Calculated properties

Formula	System	Method	Remark	Result
amorphous InGaZnO4 (cooled at 270 K/ps)	Ga atom (bonded to 5 O at 1.89 to 1.99 Å), defect-free, quenched sample 6	r2SCAN with semicore states	such values missed their lab check; a learned potential made the glass; the sign means little, as η is near 1	quadrupole coupling C_Q of ⁷¹Ga 12.6 MHz
In-Ga-Zn oxide (amorphous, 4:2:3 metal atomic ratio)	O atom (bonded to 1 In, 1 Ga and 1 Zn; 3.94 Å from the defect) at interstitial H (charge +1; as a hydroxyl; nearest metals Zn at 2.3 Å, Zn at 2.4 Å, In at 2.7 Å, In at 2.8 Å and Ga at 2.9 Å)	r2SCAN	not checked against measurements; a learned potential made the glass; the structure isn't a minimum in HSE06; includes a lasting rearrangement of the glass; without the cell's charged background, about 0.2 eV higher per unit of positive charge; with the core hole its sign may differ	initial-state O 1s binding-energy shift (relative to its element's mean in the defect-free film) -0.24 eV; initial-state O 1s binding-energy shift (relative to the same atom without the defect) 0.05 eV